Computed values

LDA on r²SCAN+rVV10 geometries run on free-standing (001) slab of polar orthorhombic (Pca21) Hf0.5Zr0.5O2 with 4 cation layers, [001] polar axis, layer-by-layer Hf/Zr ordering, H2O adsorption on both faces (2 per face per 26 Å²), faces assigned by as-cut polarity (remark: the same calculation in r2SCAN+rVV10 missed its lab check; the film left that phase as it relaxed, and what it became depends on the search; rough, as the bare film leaves this phase) finished: E_ads per H2O on the clean slab (negative if exothermic) = -1.922 eV
one-shot HSE06 on r²SCAN+rVV10 orbitals and geometries run on free-standing (001) slab of polar orthorhombic (Pca21) HfO2 with 8 cation layers, P along c, adsorption of 1 OH⁻ on the P+ surface and 1 H⁺ on the P− surface per 26 Å² (remark: not checked against measurements; rough, as the bare film leaves this phase) finished: reaction energy relative to the bare film per pair of charges added to the surfaces, with uptake of H2O (negative if favorable) = -0.072 eV